Calculated properties

compound	case	functional	remark	result
methylated amorphous SiO2 as a model for SiOCH, with 2.8 Si–CH3 nm⁻² and 1.4 OH nm⁻²	reaction O-H* + Si(NCO)4 → O-Si(NCO)3* + HNCO, simulation cell cross-section 1.45 nm²	r2SCAN+rVV10	one patch of a glass that a learned potential made; the slab may have a lower form	d(Si–O) of the new bond in the product 1.61 Å
hydroxylated monoclinic ZrO2(-111), with 4.5 bridging OH per nm²	reaction Si(nPr)(OMe)3 → Si(nPr)(OMe)2* + OMe* (with one of the surface's OH pulled off it and onto the Si; Si(nPr)(OMe)3 = trimethoxy(propyl)silane), 1.33 nm² cell	r2SCAN+rVV10	-	d(Si–O) of the new bond in the product 1.69 Å; d(O–Zr) of the new bond in the product 2.01 Å
Si(100)-2×1:H, with a single H on every dimer atom	reaction Si-H* + Hf(OiPr)4 → Si-OiPr* + HfH(OiPr)3 (Hf(OiPr)4 = tetraisopropoxohafnium), simulation cell cross-section 2.36 nm²	r2SCAN+rVV10	-	d(Si–O) of the new bond in the product 1.65 Å